Relaxed structures from a DFT study of Cd on Ga's site next to interstitial F in GaN (P63mc)

They can include metastable forms and reference structures, such as a clean host or a free molecule. Learned potentials proposed many of the starting structures, and made any amorphous part.

A periodic cell (CdFGa149N150), relaxed in r2SCAN:
301
Lattice="15.919 0 0 -7.9595 13.7863 0 0 0 15.5531" pbc="T T T"
Ga 3.176 1.845 0.004
Ga 6.365 1.841 0.001
Ga 9.552 1.842 0.001
Ga 12.734 1.839 0.002
Ga 4.774 4.599 -0.002
Ga 7.957 4.596 0.001
Ga 11.14 4.593 0.001
Ga -3.186 7.336 0.038
Ga 6.364 7.352 -0.002
Ga 9.547 7.352 0.001
Ga -4.81 10.12 0.046
Ga 7.949 10.112 0.004
Ga -6.377 12.873 0.001
Ga -3.21 12.891 0.046
Ga 0.013 12.877 0.038
Ga -0.004 7.318 0.087
Ga -1.61 10.12 0.057
Ga 1.62 10.13 0.087
N 3.184 7.352 1.949
N -0.003 1.838 1.951
N 3.178 1.84 1.955
N 6.365 1.842 1.954
N 9.551 1.842 1.954
N 12.735 1.838 1.954
N -1.597 4.585 1.952
N 1.593 4.587 1.951
N 4.775 4.595 1.952
N 7.958 4.596 1.954
N 11.14 4.593 1.954
N -3.188 7.346 1.985
N -0.002 7.313 2.032
N 6.367 7.353 1.952
N 9.547 7.353 1.954
N -4.795 10.116 1.989
N -1.623 10.127 2.019
N 1.625 10.131 2.032
N 4.783 10.113 1.951
N 7.955 10.113 1.955
N -6.376 12.872 1.954
N -3.199 12.88 1.989
N 0.003 12.874 1.985
N 3.19 12.877 1.952
N 6.366 12.87 1.951
Ga 1.587 0.922 2.593
Ga 4.771 0.935 2.6
Ga 7.959 0.931 2.596
Ga 11.144 0.924 2.592
Ga 14.326 0.92 2.591
Ga -0.001 3.674 2.589
Ga 3.184 3.676 2.591
Ga 6.366 3.68 2.592
Ga 9.549 3.677 2.593
Ga 12.731 3.673 2.592
Ga -1.602 6.411 2.615
Ga 1.607 6.418 2.606
Ga 4.776 6.433 2.587
Ga 7.956 6.433 2.592
Ga 11.132 6.428 2.596
Ga -3.199 9.191 2.616
Ga -0.002 9.192 2.571
Ga 3.205 9.185 2.606
Ga 6.367 9.191 2.591
Ga 9.535 9.187 2.6
Ga 4.777 11.95 2.589
Ga -4.792 11.957 2.606
Ga -1.6 11.96 2.616
Ga 1.606 11.968 2.614
Ga 7.954 11.95 2.593
N 1.59 0.921 4.547
N 4.774 0.932 4.548
N 7.959 0.934 4.545
N 11.143 0.924 4.545
N 14.326 0.919 4.545
N 0 3.673 4.542
N 3.187 3.674 4.543
N 6.368 3.678 4.545
N 9.549 3.677 4.546
N 12.731 3.674 4.545
N 1.61 6.42 4.55
N 4.782 6.43 4.54
N 7.958 6.432 4.545
N 11.13 6.426 4.545
N 3.204 9.182 4.55
N 6.37 9.189 4.543
N 9.54 9.185 4.548
N 4.778 11.949 4.542
N 7.957 11.949 4.547
N -1.603 6.417 4.555
N -3.194 9.188 4.573
N 0.001 9.19 4.551
N -4.788 11.955 4.551
N -1.595 11.958 4.573
N 1.601 11.965 4.555
Ga 0.004 7.333 5.144
Ga 1.611 10.116 5.144
Ga -0.002 1.838 5.185
Ga 3.18 1.842 5.186
Ga 6.367 1.845 5.188
Ga 9.554 1.842 5.186
Ga 12.735 1.838 5.185
Ga -1.594 4.582 5.188
Ga 1.594 4.586 5.184
Ga 4.777 4.595 5.183
Ga 7.958 4.596 5.185
Ga 11.141 4.591 5.186
Ga -3.194 7.334 5.168
Ga 3.194 7.346 5.183
Ga 9.545 7.349 5.188
Ga 6.368 7.352 5.183
Ga -4.796 10.116 5.17
Ga -1.591 10.109 5.176
Ga 4.785 10.112 5.184
Ga 7.954 10.111 5.186
Ga -6.377 12.873 5.19
Ga -3.2 12.881 5.17
Ga 0.011 12.884 5.168
Ga 3.194 12.875 5.187
Ga 6.366 12.869 5.185
N -0.001 1.836 7.138
N 3.18 1.839 7.138
N 6.368 1.839 7.141
N 9.555 1.842 7.139
N 12.736 1.837 7.137
N -1.593 4.583 7.135
N 1.595 4.579 7.132
N 4.778 4.593 7.136
N 7.96 4.595 7.139
N 11.142 4.59 7.139
N -3.194 7.325 7.113
N 0.008 7.31 7.089
N 3.193 7.347 7.128
N 6.37 7.352 7.136
N 9.551 7.351 7.141
N -4.805 10.122 7.117
N 1.633 10.124 7.089
N 4.791 10.115 7.132
N 7.957 10.113 7.138
N -6.373 12.87 7.142
N -3.209 12.886 7.117
N 0.019 12.89 7.113
N 3.194 12.874 7.135
N 6.369 12.869 7.138
N -1.591 10.109 7.174
Ga 0.082 9.143 7.648
Ga -3.249 9.154 7.684
Ga -1.593 12.023 7.684
Ga 1.588 0.921 7.78
Ga 4.77 0.932 7.778
Ga 7.966 0.931 7.781
Ga 11.146 0.921 7.779
Ga 14.326 0.919 7.778
Ga 0 3.672 7.779
Ga 3.187 3.674 7.777
Ga 6.368 3.678 7.779
Ga 9.551 3.676 7.779
Ga 12.735 3.672 7.779
Ga -1.593 6.423 7.755
Ga 1.607 6.415 7.758
Ga 4.78 6.431 7.778
Ga 7.958 6.432 7.779
Ga 11.136 6.422 7.781
Ga 3.207 9.186 7.758
Ga 6.371 9.189 7.777
Ga 9.537 9.189 7.778
Ga 4.779 11.949 7.779
Ga 7.956 11.95 7.78
Ga -4.784 11.953 7.774
Ga 1.6 11.954 7.755
N 0.079 9.145 9.58
N 1.592 0.918 9.732
N 4.777 0.918 9.729
N 7.959 0.916 9.734
N 11.143 0.921 9.729
N 14.326 0.919 9.729
N -0.001 3.676 9.73
N 3.191 3.67 9.726
N 6.37 3.674 9.731
N 9.551 3.676 9.731
N 12.733 3.675 9.729
N -1.604 6.431 9.699
N 1.613 6.416 9.699
N 4.784 6.428 9.729
N 7.963 6.432 9.731
N 11.146 6.435 9.734
N -3.224 9.173 9.651
N 3.21 9.181 9.699
N 6.377 9.188 9.726
N 9.553 9.19 9.729
Ga -1.575 10.1 9.713
N -4.774 11.947 9.73
N 4.775 11.948 9.73
N 7.96 11.948 9.732
N -1.596 11.991 9.651
N 1.588 11.959 9.699
Ga 0.01 7.326 10.329
Ga 1.619 10.114 10.329
Ga -0.002 1.839 10.37
Ga 3.183 1.837 10.369
Ga 6.368 1.838 10.371
Ga 9.553 1.837 10.369
Ga 12.735 1.838 10.37
Ga -1.594 4.598 10.37
Ga 1.598 4.589 10.366
Ga 4.778 4.593 10.369
Ga 7.96 4.595 10.37
Ga 11.145 4.594 10.369
Ga -3.175 7.355 10.362
Ga 3.187 7.351 10.359
Ga 6.37 7.352 10.369
Ga 9.552 7.352 10.371
Ga -4.778 10.111 10.366
Ga 4.784 10.107 10.366
Ga 7.96 10.11 10.369
Ga -6.37 12.868 10.373
Ga -3.186 12.868 10.366
Ga 0.002 12.858 10.362
Ga 3.181 12.867 10.37
Ga 6.366 12.868 10.37
F -1.177 9.87 11.554
N 0.003 7.137 12.224
N 1.78 10.215 12.224
N -0.002 1.832 12.321
N 3.179 1.836 12.32
N 6.368 1.84 12.326
N 9.552 1.842 12.322
N 12.735 1.838 12.321
N 1.612 4.548 12.315
N -1.613 4.568 12.321
N 4.78 4.592 12.322
N 7.96 4.595 12.322
N 11.14 4.593 12.322
N -3.185 7.363 12.324
N 3.186 7.351 12.317
N 6.372 7.35 12.322
N 9.55 7.351 12.326
N -4.812 10.109 12.32
N 4.827 10.116 12.315
N 7.959 10.115 12.32
N -6.366 12.866 12.325
N -3.202 12.899 12.32
N -0.01 12.863 12.324
N 3.197 12.899 12.321
N 6.371 12.872 12.321
Ga 1.601 6.381 12.943
Ga 3.233 9.209 12.943
N -1.771 10.213 12.927
Ga 1.588 0.919 12.961
Ga 4.762 0.943 12.965
Ga 7.966 0.928 12.963
Ga 11.149 0.93 12.963
Ga 14.325 0.92 12.96
Ga -0.004 3.673 12.953
Ga 3.193 3.664 12.962
Ga 6.37 3.679 12.962
Ga 9.548 3.678 12.962
Ga 12.729 3.666 12.963
Ga -1.587 6.411 12.96
Ga 4.775 6.434 12.957
Ga 7.958 6.43 12.962
Ga 11.138 6.423 12.963
Ga 6.382 9.188 12.962
Ga 9.524 9.19 12.965
Ga -4.777 11.949 12.971
Ga 1.614 11.955 12.96
Ga 4.777 11.952 12.953
Ga 7.957 11.951 12.961
Ga -3.329 9.134 13.074
Ga -1.616 12.102 13.074
Cd 0.256 9.043 13.188
N 1.589 0.922 14.914
N 4.768 0.928 14.92
N 7.959 0.921 14.918
N 11.142 0.925 14.916
N 14.324 0.921 14.914
N -0.003 3.676 14.91
N 3.185 3.677 14.915
N 6.367 3.678 14.915
N 9.548 3.678 14.914
N 12.729 3.674 14.916
N -1.595 6.435 14.925
N 1.584 6.431 14.912
N 4.773 6.435 14.912
N 7.957 6.433 14.915
N 11.142 6.432 14.918
N 3.182 9.199 14.912
N 6.367 9.189 14.915
N 9.539 9.193 14.92
N 1.589 11.949 14.925
N 4.774 11.95 14.91
N 7.955 11.949 14.914
N -4.78 11.95 14.927
N -3.232 9.182 15.009
N -1.609 11.994 15.009
N 0.009 9.185 15.297
Ga 1.591 4.594 15.55
Ga 3.175 7.357 15.544
Ga 4.776 10.111 15.55
Ga -0.004 1.841 15.551
Ga -1.596 4.592 15.55
Ga 3.185 12.872 15.55
Ga 6.363 12.869 15.551

A periodic cell (CdFGa149N150, charge -1, net moment 1 μB), relaxed in r2SCAN:
301
Lattice="15.919 0 0 -7.9595 13.7863 0 0 0 15.5531" pbc="T T T"
Ga 9.548 1.842 0.001
Ga 3.248 1.868 0.001
Ga 6.39 1.851 0.001
Ga 4.824 4.631 0.032
Ga 7.972 4.601 0.003
Ga 11.137 4.597 -0.001
Ga -1.654 4.683 0.025
Ga -3.209 7.385 0.006
Ga 3.194 7.366 0.001
Ga 6.374 7.359 0.003
Ga 9.547 7.351 0.003
Ga -4.777 10.092 0.008
Ga -1.592 10.115 -0.001
Ga 4.767 10.1 0.002
Ga 7.945 10.092 0.002
Ga -6.381 12.742 0.064
N 12.741 1.837 1.949
N 3.183 12.868 1.949
N 3.195 1.839 1.959
N 6.376 1.843 1.956
N 9.554 1.841 1.955
N -1.608 4.612 1.981
N 1.596 4.606 1.96
N 4.798 4.609 1.984
N 7.967 4.599 1.958
N 11.142 4.598 1.956
N -3.192 7.362 1.96
N -0.002 7.357 1.952
N 3.19 7.358 1.958
N 6.373 7.356 1.958
N 9.551 7.354 1.958
N -4.777 10.106 1.96
N -1.594 10.112 1.954
N 1.592 10.112 1.953
N 4.776 10.107 1.957
N 7.957 10.106 1.958
N -6.37 12.84 1.994
N -3.185 12.868 1.954
N 0 12.869 1.952
N 6.365 12.863 1.953
N 0.021 1.833 2.153
Ga 1.613 0.909 2.623
Ga 4.784 0.922 2.594
Ga 7.965 0.92 2.592
Ga 11.149 0.921 2.586
Ga 14.329 0.913 2.614
Ga 0.003 3.694 2.61
Ga 3.187 3.685 2.584
Ga 6.378 3.68 2.603
Ga 9.555 3.678 2.595
Ga 12.735 3.674 2.596
Ga -1.596 6.445 2.601
Ga 1.593 6.439 2.59
Ga 4.78 6.443 2.604
Ga 7.961 6.435 2.597
Ga 11.142 6.434 2.596
Ga -3.183 9.193 2.6
Ga 0 9.192 2.589
Ga 3.182 9.193 2.594
Ga 6.365 9.19 2.597
Ga 9.549 9.19 2.598
Ga -4.767 11.939 2.609
Ga 1.592 11.95 2.589
Ga 4.773 11.948 2.589
Ga 7.945 11.941 2.611
Ga -1.591 11.95 2.59
N 4.785 0.918 4.547
N 7.963 0.918 4.545
N 11.141 0.918 4.541
N 3.187 3.678 4.545
N 9.552 3.677 4.548
N 1.593 6.442 4.546
N 11.142 6.435 4.549
N -0.001 9.194 4.543
N 3.182 9.193 4.547
N 6.367 9.19 4.55
N -1.589 11.948 4.543
N 1.591 11.948 4.543
N 4.772 11.944 4.544
N 1.614 0.906 4.577
N 14.313 0.909 4.57
N -0.001 3.695 4.569
N 6.375 3.676 4.553
N 12.732 3.676 4.55
N -1.595 6.443 4.552
N 4.778 6.439 4.554
N 7.96 6.434 4.551
N -3.183 9.193 4.551
N 9.551 9.19 4.55
N -4.769 11.941 4.556
N 7.956 11.943 4.559
Ga 0.003 1.839 5.163
Ga 3.194 1.841 5.19
Ga 6.374 1.839 5.185
Ga 9.553 1.838 5.183
Ga 12.73 1.838 5.188
Ga -1.595 4.601 5.187
Ga 1.596 4.602 5.185
Ga 4.778 4.597 5.181
Ga 7.962 4.596 5.191
Ga 11.143 4.596 5.186
Ga -3.185 7.355 5.189
Ga 0 7.356 5.184
Ga 3.184 7.356 5.186
Ga 6.368 7.353 5.192
Ga 9.551 7.352 5.189
Ga -4.775 10.106 5.192
Ga -1.59 10.111 5.185
Ga 1.591 10.111 5.183
Ga 4.774 10.109 5.185
Ga 7.958 10.106 5.191
Ga -6.364 12.86 5.194
Ga -3.179 12.867 5.185
Ga 0.001 12.867 5.183
Ga 3.183 12.867 5.18
Ga 6.361 12.862 5.192
N -0.002 1.836 7.124
N 3.192 1.839 7.138
N 6.374 1.84 7.134
N 9.55 1.839 7.135
N 12.726 1.84 7.135
N -1.598 4.6 7.137
N 1.595 4.6 7.134
N 4.781 4.598 7.132
N 7.961 4.596 7.142
N 11.139 4.598 7.137
N -3.187 7.354 7.14
N -0.002 7.356 7.134
N 3.186 7.354 7.136
N 6.368 7.352 7.142
N 9.55 7.352 7.141
N -4.777 10.106 7.141
N -1.592 10.11 7.138
N 1.59 10.11 7.136
N 4.774 10.106 7.136
N 7.958 10.103 7.14
N -6.367 12.858 7.141
N -3.181 12.862 7.133
N 0 12.867 7.136
N 3.181 12.866 7.132
N 6.363 12.857 7.138
Ga 1.59 0.919 7.763
Ga 4.784 0.916 7.767
Ga 7.961 0.919 7.776
Ga 11.14 0.917 7.774
Ga 14.323 0.917 7.758
Ga -0.001 3.676 7.764
Ga 3.187 3.68 7.769
Ga 6.366 3.677 7.778
Ga 9.551 3.676 7.779
Ga 12.733 3.678 7.773
Ga -1.592 6.435 7.776
Ga 1.591 6.438 7.771
Ga 4.774 6.431 7.779
Ga 7.959 6.433 7.782
Ga 11.142 6.433 7.78
Ga -3.184 9.19 7.78
Ga 0 9.19 7.778
Ga 3.182 9.189 7.777
Ga 6.365 9.189 7.78
Ga 9.55 9.189 7.781
Ga -4.773 11.946 7.776
Ga -1.591 11.947 7.778
Ga 1.591 11.947 7.776
Ga 4.77 11.944 7.774
Ga 7.957 11.943 7.773
N 1.592 0.916 9.71
N 4.794 0.908 9.707
N 7.962 0.917 9.726
N 11.134 0.914 9.722
N 14.307 0.906 9.699
N -0.003 3.678 9.709
N 3.188 3.68 9.709
N 6.366 3.677 9.729
N 9.55 3.676 9.73
N 12.729 3.678 9.718
N -1.594 6.438 9.724
N 1.59 6.446 9.713
N 4.774 6.431 9.729
N 7.959 6.433 9.733
N 11.141 6.434 9.731
N -3.185 9.191 9.731
N -0.002 9.192 9.729
N 3.181 9.19 9.727
N 6.365 9.188 9.731
N 9.55 9.189 9.732
N -4.771 11.944 9.724
N -1.59 11.945 9.729
N 1.589 11.946 9.728
N 4.765 11.94 9.722
N 7.956 11.939 9.718
Ga -0.019 1.831 10.341
Ga 3.2 1.837 10.332
Ga -6.371 12.864 10.349
Ga 6.37 1.838 10.366
Ga 9.55 1.838 10.368
Ga 12.727 1.839 10.352
Ga -1.593 4.594 10.362
Ga 1.593 4.602 10.351
Ga 4.768 4.591 10.379
Ga 7.957 4.594 10.372
Ga 11.144 4.594 10.371
Ga 6.363 7.349 10.372
Ga -3.184 7.351 10.37
Ga -0.001 7.351 10.37
Ga 3.181 7.35 10.369
Ga 9.55 7.351 10.373
Ga -4.777 10.11 10.369
Ga -1.592 10.109 10.37
Ga 1.59 10.108 10.369
Ga 4.771 10.106 10.369
Ga 7.957 10.108 10.371
Ga -3.183 12.866 10.366
Ga -0.001 12.867 10.368
Ga 3.181 12.866 10.368
Ga 6.362 12.858 10.35
N 3.253 1.817 12.247
N -0.07 1.797 12.256
N 6.386 1.841 12.317
N 9.548 1.84 12.318
N 12.703 1.845 12.295
N -1.612 4.608 12.298
N 1.604 4.644 12.27
N 4.775 4.593 12.327
N 7.959 4.597 12.323
N 11.138 4.599 12.322
N 6.367 7.349 12.323
N -3.191 7.358 12.319
N -0.007 7.36 12.321
N 3.191 7.361 12.318
N 9.549 7.352 12.324
N -4.779 10.107 12.321
N -1.593 10.11 12.322
N 1.59 10.11 12.321
N 4.771 10.101 12.318
N 7.956 10.102 12.322
N -6.372 12.84 12.292
N 6.354 12.829 12.292
N -3.18 12.855 12.32
N -0.001 12.867 12.321
N 3.18 12.865 12.32
Ga 1.618 0.924 12.892
Ga 4.793 0.916 12.941
Ga 14.288 0.891 12.911
Ga 7.964 0.92 12.96
Ga 11.137 0.921 12.958
Ga 0.01 3.693 12.966
Ga 3.155 3.657 12.983
Ga 6.362 3.679 12.964
Ga 9.551 3.677 12.959
Ga 12.74 3.677 12.956
Ga -1.598 6.432 12.964
Ga 1.593 6.441 12.953
Ga 4.772 6.427 12.964
Ga 7.957 6.433 12.961
Ga 11.143 6.434 12.961
Ga -3.187 9.192 12.957
Ga -0.003 9.19 12.962
Ga 3.182 9.189 12.962
Ga 6.363 9.186 12.958
Ga 9.548 9.19 12.961
Ga -4.783 11.949 12.953
Ga -1.592 11.945 12.961
Ga 1.59 11.947 12.96
Ga 4.77 11.937 12.959
Ga 7.955 11.948 12.951
F 1.535 2.657 13.855
N 14.173 0.811 14.822
N 1.899 0.641 14.86
N 4.824 0.919 14.903
N 7.966 0.919 14.913
N 11.116 0.918 14.911
N 6.393 3.685 14.919
N 9.551 3.678 14.913
N 12.718 3.683 14.914
N -0.085 3.996 14.887
N 7.961 6.437 14.916
N 11.135 6.44 14.917
N -1.636 6.514 14.914
N 1.613 6.486 14.908
N 4.792 6.456 14.919
N -3.191 9.212 14.911
N -0.003 9.204 14.915
N 3.181 9.198 14.914
N 6.362 9.187 14.913
N 9.547 9.188 14.918
N -4.757 11.917 14.913
N 1.586 11.949 14.913
N 4.751 11.915 14.911
N 7.941 11.921 14.914
N -1.591 11.951 14.915
N 3.273 3.74 14.981
Ga 12.722 1.833 15.538
Cd -0.019 1.904 15.538
Ga 1.592 4.636 15.541
Ga -0.002 7.358 15.543
Ga 6.338 12.847 15.544
Ga 3.181 12.866 15.545
Ga 1.591 10.112 15.55
Ga -3.181 12.873 15.55
Ga 0 12.87 15.55

A periodic cell (CdFGa149N150, charge -2), relaxed in r2SCAN:
301
Lattice="15.919 0 0 -7.9595 13.7863 0 0 0 15.5531" pbc="T T T"
Ga 9.541 1.84 0.002
Ga 4.819 4.621 0.032
Ga 7.968 4.598 0.002
Ga 11.137 4.595 -0.001
Ga -1.644 4.664 0.023
Ga -3.202 7.375 0.005
Ga 6.374 7.36 0.002
Ga 9.547 7.351 0.003
Ga -4.766 10.084 0.005
Ga 4.771 10.101 0.002
Ga 7.955 10.106 -0.001
Ga -6.335 12.788 0.023
N 3.191 1.836 1.958
N 6.374 1.842 1.957
N 9.548 1.841 1.958
N 12.73 1.838 1.953
N -1.613 4.612 1.983
N 1.593 4.604 1.958
N 4.798 4.609 1.987
N 7.965 4.599 1.959
N 11.138 4.598 1.958
N -3.193 7.359 1.962
N -0.002 7.355 1.951
N 3.189 7.357 1.958
N 6.373 7.356 1.959
N 9.549 7.352 1.959
N -4.775 10.1 1.962
N -1.594 10.11 1.955
N 1.592 10.111 1.953
N 4.776 10.106 1.958
N 7.958 10.105 1.958
N -6.364 12.841 1.983
N -3.184 12.865 1.951
N 0.001 12.868 1.953
N 3.182 12.867 1.951
N 6.365 12.864 1.953
N 0.001 1.839 2.18
Ga 1.6 0.911 2.606
Ga 4.774 0.921 2.585
Ga 7.959 0.919 2.591
Ga 11.145 0.921 2.586
Ga 14.324 0.918 2.613
Ga -0.003 3.688 2.606
Ga 3.183 3.676 2.573
Ga 6.375 3.677 2.601
Ga 9.552 3.677 2.595
Ga 12.733 3.673 2.595
Ga -1.597 6.441 2.598
Ga 1.593 6.432 2.585
Ga 4.779 6.441 2.601
Ga 7.959 6.434 2.596
Ga 11.142 6.433 2.595
Ga -3.184 9.191 2.598
Ga 0 9.189 2.586
Ga 3.183 9.191 2.591
Ga 6.368 9.192 2.595
Ga 9.55 9.191 2.595
Ga -4.772 11.941 2.598
Ga -1.594 11.95 2.586
Ga 1.593 11.949 2.587
Ga 4.777 11.949 2.586
Ga 7.955 11.949 2.596
N 4.784 0.917 4.544
N 7.961 0.917 4.545
N 11.136 0.918 4.543
N 3.186 3.678 4.541
N 9.55 3.677 4.549
N 1.594 6.443 4.544
N 0 9.194 4.542
N 3.182 9.194 4.545
N 6.367 9.19 4.549
N -1.589 11.947 4.542
N 1.59 11.948 4.543
N 4.77 11.943 4.543
N 1.612 0.905 4.573
N 14.304 0.906 4.576
N -0.003 3.702 4.573
N 6.374 3.676 4.553
N 12.729 3.676 4.553
N -1.597 6.444 4.552
N 4.778 6.44 4.553
N 7.959 6.434 4.551
N 11.141 6.435 4.55
N -3.183 9.192 4.552
N 9.551 9.189 4.55
N -4.77 11.94 4.552
N 7.956 11.944 4.553
Ga 0 1.839 5.15
Ga 3.189 1.839 5.182
Ga 6.37 1.837 5.182
Ga 9.55 1.838 5.183
Ga 12.727 1.837 5.189
Ga -1.596 4.601 5.187
Ga 1.595 4.601 5.182
Ga 4.774 4.595 5.177
Ga 7.96 4.596 5.19
Ga 11.142 4.595 5.187
Ga -3.186 7.355 5.189
Ga 0 7.355 5.18
Ga 3.183 7.356 5.182
Ga 6.368 7.354 5.19
Ga 9.55 7.353 5.189
Ga -4.775 10.108 5.189
Ga -1.591 10.111 5.184
Ga 1.591 10.111 5.182
Ga 4.774 10.11 5.183
Ga 7.958 10.11 5.187
Ga -6.365 12.862 5.187
Ga -3.182 12.866 5.18
Ga 0 12.866 5.182
Ga 3.183 12.867 5.18
Ga 6.362 12.861 5.189
N -0.003 1.837 7.116
N 3.191 1.839 7.132
N 6.373 1.84 7.132
N 9.548 1.839 7.136
N 12.724 1.841 7.137
N -1.6 4.601 7.137
N 1.595 4.602 7.132
N 4.78 4.599 7.129
N 7.96 4.597 7.142
N 11.137 4.598 7.138
N -3.188 7.354 7.14
N -0.004 7.358 7.13
N 3.187 7.357 7.132
N 6.368 7.353 7.142
N 9.55 7.352 7.141
N -4.777 10.106 7.14
N -1.592 10.11 7.137
N 1.591 10.111 7.135
N 4.775 10.108 7.136
N 7.959 10.104 7.138
N -6.367 12.858 7.137
N -3.182 12.862 7.13
N -0.001 12.866 7.135
N 3.181 12.866 7.133
N 6.364 12.857 7.137
Ga 1.588 0.92 7.761
Ga 4.781 0.916 7.765
Ga 7.959 0.919 7.777
Ga 11.139 0.918 7.776
Ga 14.324 0.918 7.757
Ga -0.001 3.673 7.761
Ga 3.186 3.678 7.766
Ga 6.365 3.676 7.777
Ga 9.55 3.676 7.781
Ga 12.732 3.678 7.775
Ga -1.592 6.435 7.776
Ga 1.591 6.44 7.765
Ga 4.774 6.432 7.777
Ga 7.958 6.433 7.783
Ga 11.142 6.433 7.781
Ga -3.184 9.191 7.78
Ga -0.001 9.191 7.778
Ga 3.183 9.191 7.777
Ga 6.366 9.191 7.781
Ga 9.55 9.19 7.781
Ga -4.775 11.948 7.776
Ga -1.593 11.948 7.778
Ga 1.591 11.948 7.777
Ga 4.772 11.946 7.776
Ga 7.959 11.945 7.775
N 1.591 0.917 9.704
N 4.794 0.907 9.702
N 7.961 0.917 9.726
N 11.133 0.915 9.723
N 14.307 0.908 9.697
N -0.003 3.677 9.704
N 3.188 3.679 9.704
N 6.366 3.677 9.727
N 9.549 3.677 9.731
N 12.729 3.679 9.719
N -1.593 6.439 9.723
N 4.775 6.433 9.727
N 7.958 6.433 9.733
N 11.141 6.434 9.731
N 1.59 6.456 9.702
N -3.184 9.191 9.73
N -0.002 9.195 9.728
N 3.183 9.194 9.726
N 6.366 9.19 9.731
N 9.55 9.189 9.731
N -4.772 11.945 9.723
N -1.59 11.946 9.728
N 1.59 11.947 9.729
N 4.767 11.942 9.723
N 7.958 11.942 9.719
Ga 3.196 1.833 10.34
Ga 1.593 4.61 10.34
Ga -0.016 1.83 10.354
Ga 6.366 1.837 10.369
Ga 9.549 1.837 10.371
Ga 12.73 1.839 10.356
Ga -1.59 4.593 10.363
Ga 4.766 4.59 10.378
Ga 7.955 4.593 10.374
Ga 11.145 4.594 10.374
Ga -3.183 7.351 10.372
Ga 0 7.352 10.37
Ga 3.181 7.353 10.369
Ga 6.363 7.351 10.374
Ga 9.55 7.353 10.375
Ga -4.777 10.112 10.372
Ga -1.593 10.11 10.372
Ga 1.591 10.109 10.371
Ga 4.773 10.11 10.371
Ga 7.958 10.112 10.374
Ga -6.369 12.871 10.363
Ga -3.185 12.868 10.37
Ga -0.002 12.867 10.371
Ga 3.183 12.867 10.371
Ga 6.365 12.863 10.356
N 3.26 1.809 12.242
N 1.605 4.677 12.242
N -0.075 1.795 12.259
N 6.388 1.84 12.316
N 9.546 1.84 12.319
N 12.699 1.847 12.294
N -1.614 4.61 12.296
N 4.78 4.599 12.323
N 7.959 4.597 12.323
N 11.136 4.599 12.323
N -3.191 7.356 12.319
N -0.01 7.367 12.32
N 3.195 7.37 12.316
N 6.368 7.352 12.323
N 9.549 7.352 12.325
N -4.776 10.103 12.319
N -1.593 10.11 12.322
N 1.591 10.112 12.322
N 4.774 10.105 12.319
N 7.958 10.103 12.323
N -6.367 12.841 12.296
N 6.356 12.832 12.294
N -3.177 12.852 12.32
N 0.001 12.866 12.322
N 3.181 12.866 12.322
Ga 4.788 0.914 12.95
Ga 14.289 0.898 12.927
Ga 1.594 6.448 12.95
Ga 1.614 0.926 12.965
Ga 7.962 0.921 12.963
Ga 11.138 0.923 12.965
Ga 0.017 3.693 12.965
Ga 3.154 3.66 12.974
Ga 6.36 3.677 12.965
Ga 9.55 3.677 12.961
Ga 12.742 3.676 12.959
Ga -1.596 6.429 12.967
Ga 4.772 6.428 12.965
Ga 7.957 6.433 12.962
Ga 11.143 6.433 12.963
Ga -3.186 9.19 12.961
Ga -0.003 9.192 12.964
Ga 3.186 9.193 12.963
Ga 6.367 9.19 12.961
Ga 9.551 9.192 12.963
Ga -4.782 11.948 12.967
Ga -1.593 11.945 12.964
Ga 1.592 11.949 12.963
Ga 4.776 11.942 12.965
Ga 7.962 11.955 12.959
F 1.572 2.746 13.755
N 14.142 0.813 14.827
N 1.806 0.698 14.888
N 4.825 0.916 14.906
N 7.963 0.918 14.915
N 11.102 0.919 14.915
N 6.394 3.683 14.92
N 9.548 3.678 14.915
N 12.713 3.683 14.916
N -0.085 3.973 14.888
N 7.961 6.435 14.917
N 11.134 6.437 14.919
N -1.632 6.502 14.915
N 1.614 6.478 14.906
N 4.794 6.454 14.92
N -3.181 9.193 14.912
N 0.001 9.199 14.916
N 3.184 9.195 14.915
N 6.367 9.188 14.915
N 9.549 9.182 14.919
N -4.737 11.879 14.915
N -1.585 11.945 14.916
N 1.589 11.947 14.915
N 4.754 11.914 14.915
N 7.954 11.926 14.916
N 3.278 3.731 14.984
Ga 3.198 1.829 15.531
Ga 12.718 1.83 15.539
Cd 0.024 1.853 15.531
Ga 1.591 4.613 15.531
Ga -0.001 7.348 15.541
Ga 1.592 10.11 15.549
Ga -3.189 12.869 15.541
Ga 0 12.869 15.549
Ga 3.185 12.869 15.544
Ga 6.351 12.857 15.539
Ga 6.377 1.843 15.551
Ga 3.192 7.359 15.551
Ga -1.592 10.11 15.55
